Calculated properties

Within HSE06 on r²SCAN geometries, an O atom (of a hydroxyl; neighbours Ga at 1.88 Å (which has 4 O), Zn at 2.00 Å (3 O); H at 0.983 Å; 0.98 Å from the defect) at two interstitial H from a split H2 (charge 0; as one H on metal and a hydroxyl; the metals nearest to either H are Zn at 1.7 Å, Zn at 1.7 Å, Zn at 2.3 Å, Ga at 2.4 Å and Ga at 2.6 Å) in a-InGaZnO<sub>4</sub> (low density, 5.53 g/cc) (remark: such values missed their lab check; a learned potential made the glass; the sign means little, as η is near 1) is found to have a ¹⁷O quadrupole coupling constant (C_Q) of -4.53 MHz and a quadrupolar asymmetry of 0.94. Within CCSD(T) with measured sublimation enthalpies and rev-vdW-DF2's formation energy of the solid, the reaction Ti(N(CH3)2)2Cl2(g) + 4 Si2H6(g) → TiSi2(s) + 2 CH3NCH2(g) + 2 SiH3Cl(g) + 2 H2(g) + 4 SiH4(g) is found to have an enthalpy change of the reaction at 298 K of 1.25 eV. an intermediate of the gas-phase addition MoO2(acac)2 + BH3 → MoH(O)(BH2O)(acac)2 (singlet, with both the old and the new bonds; acac: acetylacetonate) was studied in ωB97X-D3(BJ), where its interatomic distance R(B-H) for the bond cleaved during the reaction equals 1.36 angstrom, its Mayer bond order of the B–H bond broken in the reaction equals 0.46, its Mo–H distance (bond formed in the reaction) equals 1.81 angstrom, its bond order (Mayer) of the Mo–H bond formed on going from reactants to products equals 0.53, its B–O distance (bond formed in the reaction) equals 1.44 angstrom and its bond order (Mayer) of the B–O bond formed on going from reactants to products equals 0.92. Within r2SCAN, an Ir atom dissolved interstitially in amorphous Nb<sub>2</sub>O<sub>5</sub> (charge state +1, averaged over the lowest-energy site in each cell) (remark: this method missed its lab check; a learned potential made the glass) is found to have a nearest-neighbor distance of Ir of 2.01 angstrom.